{"compound": "gaseous Si(iPr)3", "system": "name: triisopropylsilicon", "method": "r2SCAN-D4//ωB97X-D3(BJ)", "remark": "not checked against measurements", "vertical ionisation energy (VIE) [eV]": 6.92, "adiabatic IE [eV]": 5.95, "vertical electron affinity EA_v [eV]": 0.35, "anion VDE [eV]": 1.39}
{"compound": "wurtzite Al₀.₆₇Sc₀.₃₃N with substitutional Ti (2.08% of cations) and substitutional C (2.08% of anions)", "system": "0 GPa, one Al₃₁Sc₁₆TiCN₄₇ quasirandom supercell, lowest of the unconstrained ferroelectric switching paths found, 48 formula units", "method": "HSE06 on r2SCAN+rVV10 geometries", "calculated bandgap energy (at the transition state) [eV]": 3.80}
{"compound": "Ge in place of one Si atom 0.5 Å below the Si/Ti-terminated C54-TiSi2(131) surface", "system": "axes a < b < c", "method": "rev-vdW-DF2", "remark": "run without spin, though it may be magnetic", "h_Ge above the clean-surface top atomic plane [angstrom]": -0.43, "off-center displacement of Ge [angstrom]": 0.13, "distance from the germanium atom to its nearest silicon neighbor [angstrom]": 2.56, "distance from the germanium atom to its nearest titanium neighbor [angstrom]": 2.59, "Bader charge on Ge [e]": -0.50, "max. host atom displacement [angstrom]": 0.11}
{"compound": "the product complex of the gas-phase ligand exchange SnCl2 + Al(CH3)3 → Sn(CH3)Cl + Al(CH3)2Cl", "system": "singlet", "method": "ωB97M-V//ωB97X-D3(BJ)", "remark": "not checked against measurements", "enthalpy relative to the separated reactants at 298 K [kJ mol⁻¹]": -141.6}
{"compound": "molybdenum (Mo)", "space_group": "Im-3m", "system": "(322) surface plane, unreconstructed (211) vicinal", "measured": "Mo (Im-3m): mean surface energy = 2.6 J/m²", "method": "LDA on rescaled PBEsol geometries", "remark": "not checked against measurements", "surface formation energy [J/m²]": 3.49}
{"compound": "freestanding (011)-oriented HfO₂ thin film 6 cation layers thick, cut from the ferroelectric orthorhombic Pca2_1 phase", "system": "polar axis: c, supercell: 1×2, negative-to-positive face transfer: 1 O²⁻ per 74 Å²", "method": "r2SCAN+rVV10", "remark": "not checked against measurements", "film-center polar displacement along the bulk polar direction divided by the bulk polar displacement [%]": 127, "magnitude of the cation off-centring relative to the anions, parallel to the surface, at the centre of the film [angstrom]": 0.282, "mid-film polar displacement δz (cations relative to anions, z toward the positive face) [angstrom]": 0.232}
{"compound": "4H-carborundum", "system": "vacancy–titanium defect pair (VC–TiSi), 4H polytype, charge -1, spin 1/2, on the hexagonal site of C and the quasi-cubic site of Si, about Cs symmetry, nucleus: C with 4 Si at 1.88 to 1.90 Å, 6.33 Å from the atom with the most spin, mean of 2 alike", "method": "HSE", "carbon-13 contact hyperfine coupling [MHz]": 6.47, "anisotropic ¹³C HFC A_aniso (A∥ = A_iso + 2A_aniso) [MHz]": 0.85, "integrated spin magnetization in the atom's Voronoi volume [electrons]": 0.009, "net s-electron spin within the atom's projector augmented-wave sphere [electrons]": 0.001, "p-projected spin magnetization within the atom's PAW sphere [electrons]": 0.004}
{"compound": "polar orthorhombic Pca21 phase of HfO₂ in which aluminum replaces 6.25% of the cations, filling consecutive cation planes normal to c one at a time, and 1.56% of the oxygen atoms are removed for charge balance", "system": "σ = 0, Hf₃₀Al₂O₆₃ simulation cell, monodomain, direction 1 = longest axis, direction 3 = +P defined from the fluorite structure", "method": "HSE", "remark": "not checked against measurements", "elastic constant C44 [GPa]": 84, "elastic constant C55 [GPa]": 66, "elastic constant C66 [GPa]": 117}
{"compound": "Rh(111) whose terrace holds 9.1 F atoms per nm²", "system": "etch step *RhF3 + *F → RhF4(g) (the Rh is an adatom, and takes F from the terrace), 0.99 nm^2 surface supercell", "method": "r2SCAN+rVV10", "remark": "not checked against measurements; r2SCAN+rVV10's magnetism here may be an artefact", "barrier height [eV]": 0.10}
{"compound": "a-In–Ga–Zn–O with cation ratio In:Ga:Zn = 1:1:2", "system": "O atom (bonded to 2 In and 2 Zn; 2.59 Å from the defect) at an O vacancy holding one H (charge +1; as H on metal; the missing O was bonded to 2 In and 2 Zn; nearest metals Zn at 1.8 Å, In at 2.1 Å, In at 2.3 Å, Zn at 2.5 Å and In at 3.1 Å)", "method": "HSE06 on r2SCAN geometries", "remark": "such values missed their lab check; a learned potential made the glass", "electric quadrupole coupling constant C_Q of the O-17 nucleus [MHz]": 1.56}
{"compound": "α-cristobalite SiO2(101) with 4.9 single silanols per nm²", "system": "etch step (*O)3SiF + CF2(g) → (*O)2SiF-CF2-*O (CF2 inserting into the Si-O back bond), 1.63 nm² cell", "method": "HSE06-D3(BJ)//r2SCAN+rVV10", "remark": "not checked against measurements", "initial-state adsorption energy Ead (negative for binding) [eV]": -0.40, "reaction energy from separated reactants to product [eV]": -0.79}
{"compound": "interstitial oxygen near the interface between amorphous HfO₂ and the underlying amorphous In₃GaZn₂O₈", "system": "1.8 Å into the amorphous In3GaZn2O8 from interface 1, bonded to 1 Hf + 1 O at charge +2, bonded to 1 Hf + 2 Zn at charge -2", "method": "HSE", "remark": "one site in one model; its depth differs with its charge", "total spin moment in charge state -1 [μB]": 1, "minimum bond length at the O atom (O–Zn bond), charge state -1 [angstrom]": 2.087, "q_IAO(O), charge state -1 [e]": -0.65, "largest Hirshfeld atomic magnetic moment, on O, in charge state -1 [μB]": 0.79}